Calculated properties

HSE06 hybrid DFT predicts that a Na interstitial complexed with a substitutional B impurity at the Si site in α-quartz SiO2 (charge -1, spin 1/2, about C1 symmetry, nucleus: Na with 6 O at 2.14 to 2.49 Å, part of the defect, 3.02 Å from the atom with the most spin) (remark: this charge is never the stable one; the isotropic part lacks core polarization) has an isotropic ²³Na hyperfine coupling a of 5.81 MHz and an axial ²³Na hyperfine coupling b (A∥ = a + 2b) of 0.54 MHz.